DFT results

* Si0.5Ge0.5(100)-(2×1) with one H per dimer atom and 3.3 Cl per nm² substituted for H, recoil ejection of Cl from the surface, T = 0 K, cell area A = 1.22 nm², outward recoil ⊥ surface, outermost Cl bound to 1 surface Si: r2SCAN (remark: Bader's method divides the host's own bonds unreliably) average Bader charge on the bonded Si neighbours prior to recoil 0.95 e